DFT results

With DFT (r2SCAN), we obtain for Ge1 Ta1 Y1 [P4/nmm, no. 129] a bulk modulus of 112 GPa.